Calculated properties

rev-vdW-DF2 run on BO adsorbed on the Ru (0001) facet (remark: this method missed its lab check) finished: E_form (ref. BH3(g), H2O(g), H2(g)) = -2.18 eV